Calculated properties

dried amorphous SiO₂ substrate with exposed, strained silicon sites and 1.4 × 10¹⁴ free OH groups per cm², C atom (bonded to 3 H and Hf) of intact adsorbed Hf(MeCp)2Me(OMe), areal coverage of 0.69 per square nanometer by HSE06 ΔSCF on r²SCAN+rVV10 geometries (remark: not checked against measurements; one small patch, and a learned potential made the glass; the surface is metastable, as it has a lower form) => core-level C 1s binding-energy shift (relative to C bonded to 3 H and Hf in gaseous Hf(MeCp)2Me(OMe)) -0.01 eV